LDA gives Mn3Ga in P63/mmc a formation enthalpy of -0.01 eV per atom.
PET-MAD-S 1.6 (machine-learned potential) gives Tl3NSe2S in Cm (remark: doubtful: it relaxed to a cell whose proportions differ from the given one's by over 8%) a formation enthalpy of 0.04 eV per atom.
rev-vdW-DF2 predicts that a free-standing 2D crystal of 1T-tantalum diselenide in P-3m1 (1 layer thick) (remark: doubtful: it includes the strain energy of another functional's geometry) has a formation enthalpy of -0.70 eV per atom.
PBEsol gives cesium hexachloropalladate(IV) in Fm-3m a formation enthalpy of -1.29 eV per atom.
PBEsol predicts that PtCuAl2 in P4/mmm has a formation enthalpy of -0.62 eV per atom.
r2SCAN gives NaLiAl2O4 in C2/m (remark: doubtful: it includes the strain energy of another functional's geometry) a formation enthalpy of -2.91 eV per atom.
PET-MAD-S 1.6 (machine-learned potential) predicts that NaBaIn3P4 in P-43m has a formation enthalpy of -0.39 eV per atom.
MACE-MPA-0 (machine-learned potential) predicts that HfSi2N4 in Pm has a formation enthalpy of -1.15 eV per atom.